formula & space group & case & method & result \\
\hline
PdCu$_{3}$InBi & P-6m2 & - & PET-MAD-S 1.6 (machine-learned potential) & lowest ω$_{opt}$(Γ) (< 0 if imaginary) -50.30 cm⁻¹ \\
ordered Al$_{0.75}$In$_{0.25}$N & Pm-3m & on the lattice of Sc3InN4 & PBEsol & calculated E$_{g}$^dir 1.690 eV \\
Ag$_{3}$NbS$_{4}$ & P-43m & - & PBE & hole effective mass (harmonic mean over directions) 0.807 m_e; Hill-averaged shear modulus G$_{H}$ 11.64 GPa; VRH Young's modulus 29.71 GPa; c$_{11}$ 50.11 GPa; c$_{12}$ 8.24 GPa \\
BiSb$_{3}$Si$_{4}$O$_{14}$ & R-3m & - & MACE-MPA-0+D3(BJ) (machine-learned potential) & average volume per atom 10.7 Å3/atom \\